First-principles data

Compound & Symmetry & System & Theory & Remark & Result & experimental value \\
\hline
ordered Mg0.5Zn0.5O(11-20) surface & P3m1, trigonal & 6.5 Å film & HSE06@PBE & - & electron affinity (EA) 3.22 eV & - \\
ordered MoS0.75Se1.25 & P3m1, trigonal & - & r²SCAN+D3(BJ) & - & calculated largest energy gap near the Fermi level 0.433 eV; calculated gap between the highest occupied and lowest unoccupied levels 0.433 eV & - \\
scheelite-type VLuO4(001) surface & I41/a, tetragonal & 5.5 Å film & r2SCAN & - & average nearest-neighbor distance 1.799 Å; distance between the top and bottom atomic planes of the slab 4.535 Å; closest atom–atom distance 1.696 Å & - \\
NiLiO2(100) surface & C2/m, monoclinic & 4.8 Å film & PBE & - & average nearest-neighbor distance 1.846 Å; distance between the top and bottom atomic planes of the slab 4.333 Å; closest atom–atom distance 1.816 Å & - \\
hcp Cd & - & substitutional gallium impurity (Ga(Cd)), 1 in 36 & PBEsol & - & substitutional energy 0.32 eV & - \\
alpha-Si3N4 & - & gallium substitutional on silicon (Ga(Si)) (site 2 of 2), 1 in 12 & PET-OMat-S+D3(BJ) (machine-learned potential) & - & substitutional energy 3.17 eV & - \\
ordered WGe0.5Si1.5 & Cmmm, orthorhombic & - & PBEsol & - & lattice parameter a 6.459 Å; cell length b 15.81 Å; lattice constant c 3.229 Å & - \\
BaCaZr2O6 & Fm-3m & - & rigid-ion Morse (force field) & - & V/N 14.4 Å3/atom & - \\
ZrHfLaNaO6 & I-4, tetragonal & - & HSE06@PBE & - & calculated band gap 5.85 eV & - \\
monoclinic ZrO2(001) surface & - & 7.8 Å film & PBE & doubtful: it includes the strain energy of another functional's geometry & γ_surf 1.24 J/m² & ZrO2 (monoclinic, P21/c): mean surface energy = 3.4 J/m² (surface enthalpy, anhydrous surface, averaged over facets, calorimetry on nanoparticles) \\
Pb3SnS2Se2 & - & free-standing 2D crystal & LDA & doubtful: it includes the strain energy of another functional's geometry & enthalpy of mixing from the two-dimensional end members Sn2SSe and Pb2SSe of the same structure type 4.220 meV/atom & - \\
TiSnTe4 & Imma & - & PET-OMAD-S (machine-learned potential) & - & B_0 27 GPa & - \\